Computed values

Compound  Space group  Theory  Result
orthorhombic SrCaMnSe₃  Pnma, no. 62  r2SCAN+rVV10  Ca quadrupolar coupling constant CQ (absolute value) 0.765 MHz; highest-frequency Ca NQR line 0.154 MHz; Vzz at the Mn nucleus 0.73 ×10²¹ V/m²; Mn-site field-gradient asymmetry parameter 0.21; Mn quadrupolar coupling constant CQ (absolute value) 5.81 MHz; highest-frequency Mn NQR line 1.73 MHz
rhombohedral Ca₃Hf₃WN₈  R-3m, no. 166  DFT (r2SCAN)  Hf quadrupolar coupling constant CQ (absolute value) 881 MHz; highest-frequency Hf NQR line 179 MHz; Vzz at the W nucleus 4.43 ×10²¹ V/m²; W-site field-gradient asymmetry parameter 0.00
triclinic SrSb₂F₁₂  P-1, no. 2  r2SCAN+rVV10  Sb quadrupolar coupling constant CQ (absolute value) 46.7 MHz; highest-frequency Sb NQR line 13.2 MHz
orthorhombic SrAg₂ZnAl  Imm2, no. 44  DFT (r2SCAN)  Zn quadrupolar coupling constant CQ (absolute value) 7.63 MHz; highest-frequency Zn NQR line 2.28 MHz; Vzz at the Al nucleus 1.15 ×10²¹ V/m²; Al-site field-gradient asymmetry parameter 0.97; Al quadrupolar coupling constant CQ (absolute value) 4.08 MHz; highest-frequency Al NQR line 1.09 MHz
monoclinic Na₃Mn₂SbO₆  C2/m, no. 12  r2SCAN+U  Sb quadrupolar coupling constant CQ (absolute value) 23.2 MHz; highest-frequency Sb NQR line 6.21 MHz
monoclinic CaLaPtGe₂  C2/m, no. 12  DFT (r2SCAN)  La quadrupolar coupling constant CQ (absolute value) 35.3 MHz; highest-frequency La NQR line 7.47 MHz
orthorhombic ZnGa₂Al₂  Ibam, no. 72  DFT (r2SCAN)  Ga quadrupolar coupling constant CQ (absolute value) 19.4 MHz; highest-frequency Ga NQR line 9.72 MHz; Vzz at the Al nucleus -0.76 ×10²¹ V/m²; Al-site field-gradient asymmetry parameter 0.11; Al quadrupolar coupling constant CQ (absolute value) 2.68 MHz; highest-frequency Al NQR line 0.802 MHz
hexagonal Sc₂SbSe  P-6m2, no. 187  DFT (r2SCAN)  Sb quadrupolar coupling constant CQ (absolute value) 11.4 MHz; highest-frequency Sb NQR line 3.42 MHz; Vzz at the Se nucleus -0.40 ×10²¹ V/m²; Se-site field-gradient asymmetry parameter 0.00
tetragonal BaMg₄Zn₄  P4₂/nmc, no. 137  DFT (r2SCAN)  Mg quadrupolar coupling constant CQ (absolute value) 2.21 MHz; highest-frequency Mg NQR line 0.608 MHz; Vzz at the Zn nucleus -4.46 ×10²¹ V/m²; Zn-site field-gradient asymmetry parameter 0.02; Zn quadrupolar coupling constant CQ (absolute value) 13.2 MHz; highest-frequency Zn NQR line 3.95 MHz
tetragonal Sr₂PdPt₄Ga₃  P-4m2, no. 115  DFT (r2SCAN)  Pd quadrupolar coupling constant CQ (absolute value) 15.5 MHz; highest-frequency Pd NQR line 4.65 MHz
tetragonal SrAgGaGe₂  I-4m2, no. 119  DFT (r2SCAN)  Ge quadrupolar coupling constant CQ (absolute value) 40.4 MHz; highest-frequency Ge NQR line 6.73 MHz
CsK2F3  P-3m1  DFT (r2SCAN)  K quadrupolar coupling constant CQ (absolute value) 1.64 MHz; highest-frequency K NQR line 0.819 MHz
hexagonal La₂Ni₂SbAs  P-6m2, no. 187  DFT (r2SCAN)  Sb quadrupolar coupling constant CQ (absolute value) 10.6 MHz; highest-frequency Sb NQR line 3.18 MHz; Vzz at the As nucleus -7.13 ×10²¹ V/m²; As-site field-gradient asymmetry parameter 0.00; As quadrupolar coupling constant CQ (absolute value) 53.6 MHz; highest-frequency As NQR line 26.8 MHz
tetragonal Ni₂IrPd  P4/mmm, no. 123  DFT (r2SCAN)  Pd quadrupolar coupling constant CQ (absolute value) 23.2 MHz; highest-frequency Pd NQR line 6.97 MHz
TiVB2  Amm2  DFT (r2SCAN)  V quadrupolar coupling constant CQ (absolute value) 2.27 MHz; highest-frequency V NQR line 0.487 MHz
tetragonal KNaHgTe₂  I-4m2, no. 119  r2SCAN+rVV10  Na quadrupolar coupling constant CQ (absolute value) 0.788 MHz; highest-frequency Na NQR line 0.394 MHz; Vzz at the Te nucleus -38.2 ×10²¹ V/m²; Te-site field-gradient asymmetry parameter 0.42
tetragonal Ca₂Zn₄Ga₃Al  P-4m2, no. 115  DFT (r2SCAN)  Al quadrupolar coupling constant CQ (absolute value) 5.99 MHz; highest-frequency Al NQR line 1.80 MHz
Sn(SCN)F  Pnma  r2SCAN+rVV10  N quadrupolar coupling constant CQ (absolute value) 0.849 MHz; highest-frequency N NQR line 0.677 MHz; Vzz at the S nucleus 19.8 ×10²¹ V/m²; S-site field-gradient asymmetry parameter 0.02; S quadrupolar coupling constant CQ (absolute value) 33.2 MHz; highest-frequency S NQR line 16.6 MHz
orthorhombic CrFe₁₄Ga  Cmmm, no. 65  DFT (r2SCAN)  Ga quadrupolar coupling constant CQ (absolute value) 7.11 MHz; highest-frequency Ga NQR line 3.99 MHz
monoclinic Mg₂InAlF₈  C2/m, no. 12  DFT (r2SCAN)  In quadrupolar coupling constant CQ (absolute value) 98.5 MHz; highest-frequency In NQR line 16.4 MHz; Vzz at the Al nucleus -1.51 ×10²¹ V/m²; Al-site field-gradient asymmetry parameter 0.29; Al quadrupolar coupling constant CQ (absolute value) 5.36 MHz; highest-frequency Al NQR line 1.58 MHz
GdTaSi  P4/nmm  DFT (r2SCAN)  Ta quadrupolar coupling constant CQ (absolute value) 259 MHz; highest-frequency Ta NQR line 55.4 MHz; Vzz at the Si nucleus -0.23 ×10²¹ V/m²; Si-site field-gradient asymmetry parameter 0.00
Ni2IrGe  P4/mmm  DFT (r2SCAN)  Ge quadrupolar coupling constant CQ (absolute value) 24.8 MHz; highest-frequency Ge NQR line 4.13 MHz
tetragonal Sr₂NiN₂  I4/mmm, no. 139  DFT (r2SCAN)  Ni quadrupolar coupling constant CQ (absolute value) 10.5 MHz; highest-frequency Ni NQR line 5.28 MHz; Vzz at the N nucleus -2.59 ×10²¹ V/m²; N-site field-gradient asymmetry parameter 0.06; N quadrupolar coupling constant CQ (absolute value) 1.28 MHz; highest-frequency N NQR line 0.980 MHz
tetragonal ScTiAs  I4/mmm, no. 139  DFT (r2SCAN)  Ti quadrupolar coupling constant CQ (absolute value) 12.7 MHz; highest-frequency Ti NQR line 2.67 MHz; Vzz at the As nucleus 2.30 ×10²¹ V/m²; As-site field-gradient asymmetry parameter 0.04; As quadrupolar coupling constant CQ (absolute value) 17.3 MHz; highest-frequency As NQR line 8.66 MHz